{"formula": "fergusonite TbTaO₄(010)", "case": "5.5-Å-thick slab", "xc": "PBEsol", "largest spin moment on one atom [μB]": 5.782}
{"formula": "KCrS₂O₈", "sg": "No. 147", "xc": "WC", "largest spin moment on one atom [μB]": 2.701}
{"formula": "La₃MnGaSe₇", "sg": "No. 173", "xc": "PBEsol", "remark": "not the ground state", "largest spin moment on one atom [μB]": 4.253}
{"formula": "CrPO5", "sg": "Cc", "xc": "r2SCAN+rVV10", "largest spin moment on one atom [μB]": 0.846}
{"formula": "Mg₂VBr₆", "sg": "No. 12", "xc": "LDA", "largest spin moment on one atom [μB]": 2.530}
{"formula": "IrIn₂BiO₈(010)", "sg": "No. 65", "case": "6.9-Å-thick slab", "xc": "HSE06", "remark": "not the ground state", "largest spin moment on one atom [μB]": 0.971}
{"formula": "Ag₂PbMnCl₆", "sg": "No. 148", "xc": "r2SCAN+rVV10", "largest spin moment on one atom [μB]": 4.555}
{"formula": "MnBeSe₂", "sg": "No. 115", "xc": "PBEsol+SOC", "largest spin moment on one atom [μB]": 4.269, "largest orbital moment on one atom, in size [μB]": 0.008}
{"formula": "Li₁₂Nb₄PO₁₃", "sg": "No. 1", "xc": "r²SCAN", "remark": "doubtful", "largest spin moment on one atom [μB]": 0.158}
{"formula": "Pu₂SOF₂", "sg": "No. 115", "xc": "PBEsol+U+SOC", "largest spin moment on one atom [μB]": 4.738, "largest orbital moment on one atom, in size [μB]": 3.566}
{"formula": "MgC₂", "sg": "No. 136", "case": "Nb_Mg, 1 out of 16", "xc": "r²SCAN", "remark": "doubtful: the result may have an error that comes from the set-up or the analysis", "largest spin moment on one atom [μB]": 0.503}
{"formula": "Cs3RbHg2Sn2", "sg": "Pm", "case": "neutral Sn vacancy (site 1 of 2), 32-atom cell", "xc": "CAM-B3LYP", "largest spin moment on one atom [μB]": 0.141}